{"compound": "the gas-phase protolysis SiHCl3 + CH3SH → SiCl3SCH3 + H2", "method": "transition-state theory with Eckart tunneling on PBE0-D3(BJ)//ωB97X-D3(BJ)", "remark": "the same calculation in ωB97M-V missed its lab check on rates", "log10 of the rate constant in cm³ molecule⁻¹ s⁻¹ (100 °C, high-pressure limit)": -36.0, "log10 of the rate constant in cm³ molecule⁻¹ s⁻¹ (200 °C, high-pressure limit)": -31.5, "log10 of the rate constant in cm³ molecule⁻¹ s⁻¹ (300 °C, high-pressure limit)": -28.6, "log10 of the rate constant in cm³ molecule⁻¹ s⁻¹ (400 °C, high-pressure limit)": -26.4}
{"compound": "gas-phase addition Nb((CH3)3CN)(N(CH3)2)3 + BCl3 → Nb(BCl2NC(CH3)3)(N(CH3)2)3Cl", "method": "transition-state theory with Eckart tunneling on PBE0-D3(BJ)//ωB97X-D3(BJ)", "remark": "not checked against measurements; overstated, as the saddle lies below the reactants; may be far slower at low pressure", "log10 of the rate constant in cm³ molecule⁻¹ s⁻¹ (100 °C, high-pressure limit)": -15.4, "log10 of the rate constant in cm³ molecule⁻¹ s⁻¹ (200 °C, high-pressure limit)": -15.4, "log10 of the rate constant in cm³ molecule⁻¹ s⁻¹ (300 °C, high-pressure limit)": -15.4, "log10 of the rate constant in cm³ molecule⁻¹ s⁻¹ (400 °C, high-pressure limit)": -15.4}
{"compound": "ligand redistribution WH2Br3(g) + SiH4(g) → WH3Br2(g) + SiH3Br(g)", "method": "transition-state theory with Eckart tunneling on ωB97M-V//ωB97X-D3(BJ)", "remark": "not checked against measurements; strong spin-orbit coupling is left out", "log10 of the rate constant in cm³ molecule⁻¹ s⁻¹ (100 °C, high-pressure limit)": -23.1, "log10 of the rate constant in cm³ molecule⁻¹ s⁻¹ (200 °C, high-pressure limit)": -21.1, "log10 of the rate constant in cm³ molecule⁻¹ s⁻¹ (300 °C, high-pressure limit)": -19.9, "log10 of the rate constant in cm³ molecule⁻¹ s⁻¹ (400 °C, high-pressure limit)": -18.9}
{"compound": "the gas-phase ligand exchange Pt(CH3)2(cod) + Al(CH3)2Cl → Pt(CH3)(cod)Cl + Al(CH3)3", "system": "cod: 1,5-cyclooctadiene", "method": "transition-state theory with Eckart tunneling on PBE0-D3(BJ)//ωB97X-D3(BJ)", "remark": "not checked against measurements; part of the path wasn't followed, so the barrier may be higher; overstated, as the saddle lies below the reactants", "log10 of the rate constant in cm³ molecule⁻¹ s⁻¹ (100 °C, high-pressure limit)": -16.7, "log10 of the rate constant in cm³ molecule⁻¹ s⁻¹ (200 °C, high-pressure limit)": -16.4, "log10 of the rate constant in cm³ molecule⁻¹ s⁻¹ (300 °C, high-pressure limit)": -16.3, "log10 of the rate constant in cm³ molecule⁻¹ s⁻¹ (400 °C, high-pressure limit)": -16.2}
{"compound": "the gas-phase protolysis MoO(CH3O)2Cl2 + CH3OH → MoO(CH3O)3Cl + HCl", "method": "transition-state theory with Eckart tunneling on r²SCAN-D4//ωB97X-D3(BJ)", "remark": "the same calculation in ωB97M-V missed its lab check on rates", "log10 of the rate constant in cm³ molecule⁻¹ s⁻¹ (100 °C, high-pressure limit)": -13.0, "log10 of the rate constant in cm³ molecule⁻¹ s⁻¹ (200 °C, high-pressure limit)": -13.3, "log10 of the rate constant in cm³ molecule⁻¹ s⁻¹ (300 °C, high-pressure limit)": -13.5, "log10 of the rate constant in cm³ molecule⁻¹ s⁻¹ (400 °C, high-pressure limit)": -13.6}
{"compound": "the gas-phase addition MoOCl3 + HI → Mo(OH)Cl3I", "method": "transition-state theory with Eckart tunneling on r²SCAN-D4//ωB97X-D3(BJ)", "remark": "not checked against measurements; may be far slower at low pressure", "log10 of the rate constant in cm³ molecule⁻¹ s⁻¹ (100 °C, high-pressure limit)": -18.6, "log10 of the rate constant in cm³ molecule⁻¹ s⁻¹ (200 °C, high-pressure limit)": -17.7, "log10 of the rate constant in cm³ molecule⁻¹ s⁻¹ (300 °C, high-pressure limit)": -17.1, "log10 of the rate constant in cm³ molecule⁻¹ s⁻¹ (400 °C, high-pressure limit)": -16.6}
{"compound": "gas-phase ligand exchange Ir(Me-amd)(CO)2 + Al(CH3)3 → Ir(CH3)(CO)2 + Al(Me-amd)(CH3)2", "system": "Me-amd: N,N'-dimethylacetamidinate", "method": "transition-state theory with Eckart tunneling on ωB97M-V//ωB97X-D3(BJ)", "remark": "not checked against measurements; one step's saddle wasn't found in DFT; overstated, as the saddle lies below the reactants; the pair may be trapped as a complex", "log10 of the rate constant in cm³ molecule⁻¹ s⁻¹ (100 °C, high-pressure limit)": -13.3, "log10 of the rate constant in cm³ molecule⁻¹ s⁻¹ (200 °C, high-pressure limit)": -13.3, "log10 of the rate constant in cm³ molecule⁻¹ s⁻¹ (300 °C, high-pressure limit)": -13.7, "log10 of the rate constant in cm³ molecule⁻¹ s⁻¹ (400 °C, high-pressure limit)": -14.0}
{"compound": "abstraction RuCl2(CO)3(g) + CH3(g) → RuCl(CO)3(g) + CH3Cl(g)", "method": "transition-state theory with Eckart tunneling on PW6B95-D3(BJ)//ωB97X-D3(BJ) (ωB97X-V for some structures)", "remark": "not checked against measurements", "log10 of the rate constant in cm³ molecule⁻¹ s⁻¹ (100 °C, high-pressure limit)": -15.2, "log10 of the rate constant in cm³ molecule⁻¹ s⁻¹ (200 °C, high-pressure limit)": -14.8, "log10 of the rate constant in cm³ molecule⁻¹ s⁻¹ (300 °C, high-pressure limit)": -14.5, "log10 of the rate constant in cm³ molecule⁻¹ s⁻¹ (400 °C, high-pressure limit)": -14.3}